Calculated properties

According to r2SCAN+rVV10, BaTe3 [P-421m] (at 300 K) has a median phonon MFP for thermal transport of 8.1 nm, a κ-weighted median phonon speed of 1.4 km/s and a τ_median of heat-conducting phonons of 5.8 ps.
According to r2SCAN, YTiSbO6 [P312] (at 300 K) has a median phonon MFP for thermal transport of 41 nm, a κ-weighted median phonon speed of 3.4 km/s and a τ_median of heat-conducting phonons of 11 ps.
At the r2SCAN+rVV10 level, orthorhombic zirconium nitride bromide [#59] (at 600 K) shows a median phonon MFP for thermal transport of 5.0 nm, a κ-weighted median phonon speed of 3.1 km/s and a τ_median of heat-conducting phonons of 1.8 ps.
At the r2SCAN level, tetragonal Al1 Cu1 Mg30 O32 [#123] (at 300 K) shows a median phonon MFP for thermal transport of 150 nm, a κ-weighted median phonon speed of 5.9 km/s and a τ_median of heat-conducting phonons of 28 ps.
According to r2SCAN, cubic Al5 Bi3 O12 [#230] (at 300 K) has a median phonon MFP for thermal transport of 19 nm, a κ-weighted median phonon speed of 2.9 km/s and a τ_median of heat-conducting phonons of 7.6 ps.
At the r2SCAN+rVV10 level, Ag2MgSiSe4 [I-42m] (at 300 K) shows a median phonon MFP for thermal transport of 3.5 nm, a κ-weighted median phonon speed of 1.6 km/s and a τ_median of heat-conducting phonons of 1.8 ps.
At the r2SCAN+U level, orthorhombic Co1 O4 V1 [#63] (at 300 K) shows a median phonon MFP for thermal transport of 93 nm, a κ-weighted median phonon speed of 3.9 km/s and a τ_median of heat-conducting phonons of 22 ps.
At the r2SCAN+rVV10 level, Y2CdS4 thiospinel (at 300 K) shows a median phonon MFP for thermal transport of 130 nm, a κ-weighted median phonon speed of 2.3 km/s and a τ_median of heat-conducting phonons of 56 ps.
According to r2SCAN+U, orthorhombic Cr1 O8 Sr4 Ta1 [#65] (at 300 K) has a median phonon MFP for thermal transport of 19 nm, a κ-weighted median phonon speed of 3.1 km/s and a τ_median of heat-conducting phonons of 6.0 ps.
At the r2SCAN level, orthorhombic As1 P1 Sn1 Zn1 [#24] (at 600 K) shows a median phonon MFP for thermal transport of 290 nm, a κ-weighted median phonon speed of 2.6 km/s and a τ_median of heat-conducting phonons of 110 ps.
At the r2SCAN level, perovskite strontium hafnium sulfide [#62] (at 300 K) shows a median phonon MFP for thermal transport of 29 nm, a κ-weighted median phonon speed of 2.3 km/s and a τ_median of heat-conducting phonons of 11 ps.
At the r2SCAN level, tetragonal As1 Er1 O1 Zn1 [#129] (at 600 K) shows a median phonon MFP for thermal transport of 7.1 nm, a κ-weighted median phonon speed of 2.2 km/s and a τ_median of heat-conducting phonons of 3.5 ps.
At the r2SCAN level, Cs4CaMg3F12 [R-3m] (at 600 K) shows a median phonon MFP for thermal transport of 11 nm, a κ-weighted median phonon speed of 2.2 km/s and a τ_median of heat-conducting phonons of 4.7 ps.
According to r2SCAN+U, triclinic Ni6 O7 [#2] (at 600 K) has a median phonon MFP for thermal transport of 20 nm, a κ-weighted median phonon speed of 3.7 km/s and a τ_median of heat-conducting phonons of 4.9 ps.
According to r2SCAN+rVV10, KMnSb [P4/nmm] (at 300 K) has a median phonon MFP for thermal transport of 30 nm, a κ-weighted median phonon speed of 1.8 km/s and a τ_median of heat-conducting phonons of 14 ps.
At the r2SCAN level, rhombohedral Ir1 Mn1 S3 [#148] (at 600 K) shows a median phonon MFP for thermal transport of 35 nm, a κ-weighted median phonon speed of 2.4 km/s and a τ_median of heat-conducting phonons of 12 ps.